First-principles data

formula & system & functional & remark & result \\
\hline
the aqueous cleavage of the P-O bond of PO(OH)2-OSi(OH)3 (a cluster model of phosphosilicate glass) by HF & 3 further explicit waters, etchant at 1 mol/L, associative path & ωB97M-V/SMD//B3LYP-D4 & this method missed its lab check; the change with temperature is unreliable & Gibbs energy barrier at 80 °C (largest rise from the reactants or any minimum reached first) 116.1 kJ/mol; log10 of the Eyring rate per bond in s⁻¹ (80 °C, 1 mol/L of etchant) -4.3 \\
H$_3$O⁺-assisted Si–O bond scission by HF in the tin silicate cluster Si(OH)$_3$-OSn(OH)$_3$ in water & 3 further explicit waters, etchant at 1 mol/L, its parts already together, associative path & ωB97M-V/SMD//B3LYP-D4 & this method missed its lab check; the change with temperature is unreliable; the metal has fewer neighbors than in many solids, so may react far more easily than its film; the metal may hold too few waters; forms with a further bridge, which can be much lower, were left out & Gibbs energy barrier at 80 °C (largest rise from the reactants or any minimum reached first) 45.7 kJ/mol; log10 of the Eyring rate per bond in s⁻¹ (80 °C, 1 mol/L of preassociated etchant) 6.1 \\
Si–N bond-breaking reaction between OH⁻ and a cluster mimicking silicon nitride (Si(OH)$_3$-NH$_2$) under aqueous conditions & 3 further explicit waters, etchant at 1 mol/L, associative path & ωB97M-V/SMD//B3LYP-D4 & this method missed its lab check; the change with temperature is unreliable; ωB97M-V's Si-N barriers are far below those from measured etch rates & Gibbs energy barrier at 80 °C (largest rise from the reactants or any minimum reached first) 52.6 kJ/mol; log10 of the Eyring rate per bond in s⁻¹ (80 °C, 1 mol/L of etchant) 5.1 \\
water attack on cluster-modeled SiO$_2$ (Si(OSiH$_3$)$_2$(OH)-OSiH$_3$) with Si-O bond rupture in aqueous solution & 3 further explicit waters, in pure water, associative path & ωB97M-V/SMD//B3LYP-D4 & this method missed its lab check; the change with temperature is unreliable & Gibbs energy barrier at 80 °C (largest rise from the reactants or any minimum reached first) 93.4 kJ/mol; log10 of the Eyring rate per bond in s⁻¹ (80 °C, in pure water) -0.9; Gibbs energy barrier at 160 °C (largest rise from the reactants or any minimum reached first) 109.6 kJ/mol; log10 of the Eyring rate per bond in s⁻¹ (160 °C, in pure water) -0.3 \\
the aqueous cleavage of the Zr-N bond of ZrF3-NHZr(OH)3 (a cluster model of the oxidised surface of a nitride of Zr) by H2O2 (keeping its O-O bond) & 3 further explicit waters, etchant at 1 mol/L, a path on which the metal first binds the new group & ωB97M-V/SMD//B3LYP-D4 & this method missed its lab check; the change with temperature is unreliable; the metal has fewer neighbors than in many solids, so may react far more easily than its film; the metal may hold too few waters; ωB97M-V's barriers on metals are below measured ones; forms with a further bridge, which can be much lower, were left out & Gibbs energy barrier at 80 °C (largest rise from the reactants or any minimum reached first) 52.7 kJ/mol; log10 of the Eyring rate per bond in s⁻¹ (80 °C, 1 mol/L of etchant) 5.1 \\
Si–N bond cleavage in the silicon nitride cluster model Si(NHSiH$_3$)$_3$-NH$_2$ by two HF molecules in aqueous solution & 3 further explicit waters, etchant at 1 mol/L, its parts already together, associative path & ωB97M-V/SMD//B3LYP-D4 & this method missed its lab check; the change with temperature is unreliable; ωB97M-V's Si-N barriers are far below those from measured etch rates & Gibbs energy barrier at 80 °C (largest rise from the reactants or any minimum reached first) 27.5 kJ/mol; log10 of the Eyring rate per bond in s⁻¹ (80 °C, 1 mol/L of preassociated etchant) 8.8 \\
wet-etch step in which aqueous OH⁻ breaks the Sn-O bond of the SnO$_2$ cluster model Sn(OH)$_3$-OSn(OH)$_3$ & no further explicit waters, etchant at 1 mol/L, hydrolysis & ωB97M-V/SMD//B3LYP-D4 & this method missed its lab check; the change with temperature is unreliable; the metal has fewer neighbors than in many solids, so may react far more easily than its film; the metal may hold too few waters; with so few waters the separated reactants lie too high, so the etchant seems too reactive; ωB97M-V's barriers on metals are below measured ones; forms with a further bridge, which can be much lower, were left out & Gibbs energy barrier at 80 °C (largest rise from the reactants or any minimum reached first) 100.2 kJ/mol; log10 of the Eyring rate per bond in s⁻¹ (80 °C, 1 mol/L of etchant) -1.9 \\
aqueous cleavage of the Si-O bond of Si(OH)3-OH by HF with H3PO4 & 3 further explicit waters, etchant at 1 mol/L, its parts already together, associative path & ωB97M-V/SMD//B3LYP-D4 & this method missed its lab check; the change with temperature is unreliable & Gibbs energy barrier at 80 °C (largest rise from the reactants or any minimum reached first) 68.9 kJ/mol; log10 of the Eyring rate per bond in s⁻¹ (80 °C, 1 mol/L of preassociated etchant) 2.7; Gibbs energy barrier at 160 °C (largest rise from the reactants or any minimum reached first) 86.0 kJ/mol; log10 of the Eyring rate per bond in s⁻¹ (160 °C, 1 mol/L of preassociated etchant) 2.6 \\
aq. H$_2$O$_2$ oxidation of GaCl$_2$(H$_2$O)-NH$_2$ (Ga-N bond, GaN cluster model) & 3 further explicit waters, etchant at 1 mol/L, multistep oxidation & ωB97M-V/SMD//B3LYP-D4 & this method missed its lab check; the change with temperature is unreliable; probably too high, as this functional overestimates saddles with a long O-O bond; the metal has fewer neighbors than in many solids, so may react far more easily than its film; the metal may hold too few waters; ωB97M-V's barriers on metals are below measured ones & Gibbs energy barrier at 80 °C (largest rise from the reactants or any minimum reached first) 176.0 kJ/mol; log10 of the Eyring rate per bond in s⁻¹ (80 °C, 1 mol/L of etchant) -13.2 \\
rupture of the Hf–N linkage of Hf(OH)$_3$-NHHf(OH)$_3$, a molecular model of the oxidised hafnium nitride surface, by the F⁻ anion in aqueous medium & 3 further explicit waters, etchant at 1 mol/L, a path on which the metal first binds the new group & ωB97M-V/SMD//B3LYP-D4 & this method missed its lab check; the change with temperature is unreliable; the metal has fewer neighbors than in many solids, so may react far more easily than its film; the metal may hold too few waters; ωB97M-V's barriers on metals are below measured ones; forms with a further bridge, which can be much lower, were left out & Gibbs energy barrier at 80 °C (largest rise from the reactants or any minimum reached first) 88.0 kJ/mol; log10 of the Eyring rate per bond in s⁻¹ (80 °C, 1 mol/L of etchant) -0.1 \\
aqueous cleavage of the Al-O bond of Al(OH)2(H2O)-OAl(OH)2(H2O) (a cluster model of Al2O3) by oxalic acid & 3 further explicit waters, etchant at 1 mol/L, a path on which the metal first binds the new group & ωB97M-V/SMD//B3LYP-D4 & this method missed its lab check; the change with temperature is unreliable; the metal has fewer neighbors than in many solids, so may react far more easily than its film; the metal may hold too few waters; ωB97M-V's barriers on metals are below measured ones; forms with a further bridge, which can be much lower, were left out & Gibbs energy barrier at 80 °C (largest rise from the reactants or any minimum reached first) 80.2 kJ/mol; log10 of the Eyring rate per bond in s⁻¹ (80 °C, 1 mol/L of etchant) 1.0 \\
the aqueous oxidation of the Si-Si bond of Si(SiH3)2(OH)-SiH3 (a cluster model of silicon) by H2O2 with H3O⁺ & 3 further explicit waters, etchant at 1 mol/L, its parts already together, one-step oxidation & ωB97M-V/SMD//B3LYP-D4 & this method missed its lab check; the change with temperature is unreliable & Gibbs energy barrier at 80 °C (largest rise from the reactants or any minimum reached first) 128.3 kJ/mol; log10 of the Eyring rate per bond in s⁻¹ (80 °C, 1 mol/L of preassociated etchant) -6.1 \\
Y-O bond breaking by F⁻(aq) in Y$_2$O$_3$ modeled as an YF$_2$(H$_2$O)-OY(OH)$_2$(H$_2$O) cluster & 3 further explicit waters, etchant at 1 mol/L, a path on which the metal first binds the new group & ωB97M-V/SMD//B3LYP-D4 & this method missed its lab check; the change with temperature is unreliable; the metal has fewer neighbors than in many solids, so may react far more easily than its film; the metal may hold too few waters; ωB97M-V's barriers on metals are below measured ones; forms with a further bridge, which can be much lower, were left out & Gibbs energy barrier at 80 °C (largest rise from the reactants or any minimum reached first) 46.7 kJ/mol; log10 of the Eyring rate per bond in s⁻¹ (80 °C, 1 mol/L of etchant) 6.0 \\
Si–N bond-breaking reaction between H$_2$PO$_4$⁻ and a cluster mimicking silicon nitride (Si(NH$_2$)$_3$-NH$_2$) under aqueous conditions & 3 further explicit waters, etchant at 1 mol/L, associative path & ωB97M-V/SMD//B3LYP-D4 & this method missed its lab check; the change with temperature is unreliable; ωB97M-V's Si-N barriers are far below those from measured etch rates & Gibbs energy barrier at 80 °C (largest rise from the reactants or any minimum reached first) 41.6 kJ/mol; log10 of the Eyring rate per bond in s⁻¹ (80 °C, 1 mol/L of etchant) 6.7; Gibbs energy barrier at 160 °C (largest rise from the reactants or any minimum reached first) 56.9 kJ/mol; log10 of the Eyring rate per bond in s⁻¹ (160 °C, 1 mol/L of etchant) 6.1 \\
the aqueous oxidation of the Ge-H bond of GeH(GeH3)2-H (a cluster model of germanium) by H2O2 & 2 further explicit waters, etchant at 1 mol/L, one-step oxidation & ωB97M-V/SMD//B3LYP-D4 & this method missed its lab check; the change with temperature is unreliable; B3LYP-D4 and ωB97M-V disagree, so the saddle may be misplaced; probably too high, as this functional overestimates saddles with a long O-O bond; ωB97M-V's barriers for Ge and SiGe are far above those from measured etch rates & Gibbs energy barrier at 80 °C (largest rise from the reactants or any minimum reached first) 168.1 kJ/mol; log10 of the Eyring rate per bond in s⁻¹ (80 °C, 1 mol/L of etchant) -12.0 \\
wet-etch step in which aqueous HF$_2$⁻ breaks the Ta-O bond of the Ta$_2$O$_5$ cluster model TaO(OH)$_2$-OTaO(OH)$_2$ & 3 further explicit waters, etchant at 1 mol/L, a path on which the metal first binds the new group & ωB97M-V/SMD//B3LYP-D4 & this method missed its lab check; the change with temperature is unreliable; rough, as its top isn't a saddle; the metal has fewer neighbors than in many solids, so may react far more easily than its film; the metal may hold too few waters; ωB97M-V's barriers on metals are below measured ones; forms with a further bridge, which can be much lower, were left out & Gibbs energy barrier at 80 °C (largest rise from the reactants or any minimum reached first) 88.1 kJ/mol; log10 of the Eyring rate per bond in s⁻¹ (80 °C, 1 mol/L of etchant) -0.2 \\